First-principles data

In₃Ni₂ZnMg₃ [P6̄2m] | optPBE-vdW | D(E) averaged from about 0.2 eV below to about 0.2 eV above EF 0.291 states/eV per atom
AuZnSr₄ [P4/mmm] | r²SCAN | D(E) averaged from about 0.2 eV below to about 0.2 eV above EF 1.349 states/eV per atom